First-principles data

[LDA] wurtzite AlN with B on 8.33% of the cation sites, (0001) film at -3% biaxial strain, one quasi-random Al44B4N48 cell, uniform polarization reversal through the layered hexagonal structure: spontaneous polarisation along c, taken as half the switched charge = 155.4 μC/cm2
[r2SCAN+rVV10] wurtzite Ga0.75Sc0.25N with Gd on 4.17% of the cation sites, stress-free, one quasi-random Ga34Sc12Gd2N48 cell, uniform polarization reversal through the layered hexagonal structure: spontaneous polarisation along c, taken as half the switched charge = 117.6 μC/cm2, mean anion displacement between the two polarization states, relative to the cations = 1.198 Å, effective charge of an anion over its travel = -3.00 e
[PBEsol] wurtzite Al0.75Sc0.25N with B on 2.08% of the cation sites, stress-free, one quasi-random Al35Sc12BN48 cell, uniform polarization reversal through the layered hexagonal structure: spontaneous polarisation along c, taken as half the switched charge = 115.1 μC/cm2
[r2SCAN+rVV10] Y-substituted wurtzite GaN (33.3% cation-site substitution), (0001) thin film, in-plane biaxial strain +3%, one Ga32Y16N48 quasirandom supercell, homogeneous ferroelectric switching along the path through the planar h-BN-like configuration: spontaneous polarisation along c, taken as half the switched charge = 90.4 μC/cm2, mean anion displacement between the two polarization states, relative to the cations = 0.976 Å, effective charge of an anion over its travel = -3.15 e
[PBEsol] Y-substituted wurtzite AlN (16.7% cation-site substitution), (0001) thin film, in-plane biaxial strain +3%, one Al40Y8N48 quasirandom supercell, homogeneous ferroelectric switching along the path through the planar h-BN-like configuration: spontaneous polarisation along c, taken as half the switched charge = 102.4 μC/cm2
[LDA] wurtzite AlN with Zn on 6.25% of the cation sites and compensating vacancies on 2.08% of the N sites, 0 GPa, one Al45Zn3N47 quasirandom supercell, spatially uniform +P to −P switching through P6_3/mmc: spontaneous polarisation along c, taken as half the switched charge = 129.8 μC/cm2
[r2SCAN] Y-substituted wurtzite Al0.67Sc0.33N (2.08% cation-site substitution), 0 GPa, one Al31Sc16YN48 quasirandom supercell, spatially uniform +P to −P switching through P6_3/mmc: spontaneous polarisation along c, taken as half the switched charge = 109.5 μC/cm2
[r2SCAN] Gd-substituted wurtzite AlN (16.7% cation-site substitution), (0001) thin film, in-plane biaxial strain +3%, one Al40Gd8N48 quasirandom supercell, homogeneous ferroelectric switching along the path through the planar h-BN-like configuration: spontaneous polarisation along c, taken as half the switched charge = 106.8 μC/cm2
[r2SCAN+rVV10] wurtzite AlN with Gd on 33.3% of the cation sites, (0001) film at +1% biaxial strain, one quasi-random Al32Gd16N48 cell, uniform polarization reversal through the layered hexagonal structure: spontaneous polarisation along c, taken as half the switched charge = 103.0 μC/cm2, mean anion displacement between the two polarization states, relative to the cations = 1.099 Å, effective charge of an anion over its travel = -3.01 e
[r2SCAN+rVV10] B-substituted wurtzite Al0.67Sc0.33N (12.5% cation-site substitution), 0 GPa, one Al26Sc16B6N48 quasirandom supercell, spatially uniform +P to −P switching through P6_3/mmc: spontaneous polarisation along c, taken as half the switched charge = 100.0 μC/cm2, mean anion displacement between the two polarization states, relative to the cations = 0.918 Å, effective charge of an anion over its travel = -3.02 e
[LDA] wurtzite GaN doped with 33.3% Sc on the cation sites, with the dopants aligned in continuous columns along the c axis, no applied stress, Ga32Sc16N48 supercell, polarization reversed uniformly by way of the layered hexagonal phase: spontaneous polarisation along c, taken as half the switched charge = 118.5 μC/cm2
[LDA] wurtzite GaN with Sc on 25% of the cation sites, with the dopants confined to every second basal plane, stress-free, Ga36Sc12N48 cell, uniform polarization reversal through the layered hexagonal structure: spontaneous polarisation along c, taken as half the switched charge = 124.3 μC/cm2
[r2SCAN] Sc-substituted wurtzite GaN (29.2% cation-site substitution), 0 GPa, one Ga34Sc14N48 quasirandom supercell, spatially uniform +P to −P switching through P6_3/mmc: spontaneous polarisation along c, taken as half the switched charge = 119.1 μC/cm2
[LDA] orthorhombic Pca2₁ HfO2, (011) orientation, +3% biaxial strain, uniform P reversal, polar ↔ spacer layer exchange (remark: not checked against measurements): spontaneous polarisation along c, taken as half the switched charge = 49.1 μC/cm2
[LDA] Gd-substituted wurtzite AlN (8.33% cation-site substitution), (0001) thin film, in-plane biaxial strain -2%, one Al44Gd4N48 quasirandom supercell, homogeneous ferroelectric switching along the path through the planar h-BN-like configuration: spontaneous polarisation along c, taken as half the switched charge = 138.8 μC/cm2
[r2SCAN+rVV10] Sc-substituted wurtzite AlN (25% cation-site substitution), (0001) thin film, in-plane biaxial strain +2%, one Al36Sc12N48 quasirandom supercell, homogeneous ferroelectric switching along the path through the planar h-BN-like configuration: spontaneous polarisation along c, taken as half the switched charge = 103.9 μC/cm2, mean anion displacement between the two polarization states, relative to the cations = 0.962 Å, effective charge of an anion over its travel = -3.07 e
[LDA] wurtzite AlN with compensating vacancies on 2.08% of the cation sites and compensating vacancies on 2.08% of the N sites, stress-free, Al47N47 cell, uniform polarization reversal through the layered hexagonal structure: spontaneous polarisation along c, taken as half the switched charge = 127.4 μC/cm2
[PBEsol] wurtzite AlN:O with 6.25% anion-site substitution and 2.08% of cation sites vacant for charge compensation, no applied stress, Al47N45O3 supercell, polarization reversed uniformly by way of the layered hexagonal phase: spontaneous polarisation along c, taken as half the switched charge = 129.5 μC/cm2
[r2SCAN] wurtzite Al0.67Sc0.33N with Ga on 16.7% of the cation sites, (0001) film at -1% biaxial strain, one quasi-random Al24Sc16Ga8N48 cell, uniform polarization reversal through the layered hexagonal structure: spontaneous polarisation along c, taken as half the switched charge = 119.2 μC/cm2
[r2SCAN+rVV10] Ga-substituted wurtzite Al0.75Sc0.25N (16.7% cation-site substitution), (0001) thin film, in-plane biaxial strain +1%, one Al28Sc12Ga8N48 quasirandom supercell, homogeneous ferroelectric switching along the path through the planar h-BN-like configuration: spontaneous polarisation along c, taken as half the switched charge = 113.3 μC/cm2, mean anion displacement between the two polarization states, relative to the cations = 1.073 Å, effective charge of an anion over its travel = -3.04 e
[LDA] Sc-substituted wurtzite AlN (41.7% cation-site substitution), (0001) thin film, in-plane biaxial strain -1%, one Al28Sc20N48 quasirandom supercell, homogeneous ferroelectric switching along the path through the planar h-BN-like configuration: spontaneous polarisation along c, taken as half the switched charge = 105.3 μC/cm2
[PBEsol] Mg-substituted wurtzite ZnO (25% cation-site substitution), 0 GPa, one Zn36Mg12O48 quasirandom supercell, spatially uniform +P to −P switching through P6_3/mmc: spontaneous polarisation along c, taken as half the switched charge = 83.4 μC/cm2
[PBEsol] orthorhombic Pca2₁ Hf0.5Zr0.5O2, fully relaxed at zero stress, one Hf16Zr16O64 special quasirandom structure, uniform switching path that exchanges the polar and spacer layers (remark: not checked against measurements): spontaneous polarisation along c, taken as half the switched charge = 54.5 μC/cm2
[PBEsol] Y-substituted wurtzite Al0.75Sc0.25N (16.7% cation-site substitution), 0 GPa, one Al28Sc12Y8N48 quasirandom supercell, spatially uniform +P to −P switching through P6_3/mmc: spontaneous polarisation along c, taken as half the switched charge = 98.0 μC/cm2
[r2SCAN] orthorhombic Pca2₁ Hf0.75Zr0.25O2, fully relaxed at zero stress, one Hf24Zr8O64 special quasirandom structure, uniform switching path that exchanges the polar and spacer layers (remark: not checked against measurements): spontaneous polarisation along c, taken as half the switched charge = 52.1 μC/cm2
[PBEsol] wurtzite GaN with Y on 8.33% of the cation sites, (0001) film at +2% biaxial strain, one quasi-random Ga44Y4N48 cell, uniform polarization reversal through the layered hexagonal structure: spontaneous polarisation along c, taken as half the switched charge = 118.8 μC/cm2
[PBEsol] Mg-substituted wurtzite ZnO (33.3% cation-site substitution), (0001) thin film, in-plane biaxial strain -3%, one Zn32Mg16O48 quasirandom supercell, homogeneous ferroelectric switching along the path through the planar h-BN-like configuration: spontaneous polarisation along c, taken as half the switched charge = 95.7 μC/cm2
[r2SCAN] B-substituted wurtzite Ga0.75Sc0.25N (4.17% cation-site substitution), 0 GPa, one Ga34Sc12B2N48 quasirandom supercell, spatially uniform +P to −P switching through P6_3/mmc: spontaneous polarisation along c, taken as half the switched charge = 121.9 μC/cm2
[r2SCAN+rVV10] B-substituted wurtzite Al0.75Sc0.25N (8.33% cation-site substitution), (0001) thin film, in-plane biaxial strain +2%, one Al32Sc12B4N48 quasirandom supercell, homogeneous ferroelectric switching along the path through the planar h-BN-like configuration: spontaneous polarisation along c, taken as half the switched charge = 110.0 μC/cm2, mean anion displacement between the two polarization states, relative to the cations = 1.000 Å, effective charge of an anion over its travel = -3.08 e
[r2SCAN] Sc-substituted wurtzite AlN (29.2% cation-site substitution), 0 GPa, one Al34Sc14N48 quasirandom supercell, spatially uniform +P to −P switching through P6_3/mmc: spontaneous polarisation along c, taken as half the switched charge = 114.8 μC/cm2
[r2SCAN] wz-AlN with Sc on 16.7% of all cation sites, ordered into alternate cation layers along c, no applied stress, Al40Sc8N48 supercell, polarization reversed uniformly by way of the layered hexagonal phase: spontaneous polarisation along c, taken as half the switched charge = 124.4 μC/cm2
[PBEsol] wurtzite GaN with Zn on 6.25% of the cation sites and compensating vacancies on 2.08% of the N sites, stress-free, one quasi-random Ga45Zn3N47 cell, uniform polarization reversal through the layered hexagonal structure: spontaneous polarisation along c, taken as half the switched charge = 130.4 μC/cm2